Calculated properties

We ran hybrid DFT (HSE06) on the point defect I_P in ordered Ga0.75Al0.25P (space group P-43m, no. 215) (an ordered alloy, with the pure elements as reservoirs) (remark: not checked against measurements) and found that its ΔHf (EF = E_VBM + Eg/2) is 2.31 eV, its defect charge state q (EF at midgap) is 2 e, its defect formation energy at the valence band maximum (q = +2) is 0.02 eV, its defect formation energy at the valence band maximum (q = +1) is 1.77 eV and its defect formation energy at the valence band maximum (q = 0) is 3.60 eV.

We ran r2SCAN+rVV10 with HSE06 band edges on N on Sb's site in GaAlSb2 (space group P-4m2) (an ordered alloy, with the pure elements as reservoirs) (remark: not checked against measurements) and found that its ΔHf (EF = E_VBM + Eg/2) is 0.83 eV and its defect charge state q (EF at midgap) is 0.00 e.

We ran rev-vdW-DF2 with HSE06 band edges on the point defect Sn_Zn in ordered Mg0.5Zn0.5Se (space group P-4m2, no. 115) (an ordered alloy, with the pure elements as reservoirs) (remark: not checked against measurements) and found that its ΔHf (EF = E_VBM + Eg/2) is 1.63 eV and its defect charge state q (EF at midgap) is 1 e.

When Ni on Mg's site in MgZn3Se4 (space group P-43m) (an ordered alloy, with the pure elements as reservoirs) is calculated with r2SCAN with HSE06 band edges (remark: not checked against measurements), the ΔHf (EF = E_VBM + Eg/2) is 2.64 eV and the defect charge state q (EF at midgap) is 0.00 e.